Simulation summary

1. InP (F-43m), ordered alloy with Ga on 1 of 8 In sites, neutral In7GaP8 cell of symmetry F-43m, in tension along [111], other stresses relaxed: r2SCAN separation of the gallium–phosphorus neighbours most extended by the load at 12.5% applied tensile strain 2.782 Å, separation of the gallium–phosphorus neighbours most extended by the load at 13.8% applied tensile strain 2.939 Å, separation of the gallium–phosphorus neighbours most extended by the load at 15% applied tensile strain 3.176 Å, separation of the gallium–phosphorus neighbours most extended by the load at 17.5% applied tensile strain 3.562 Å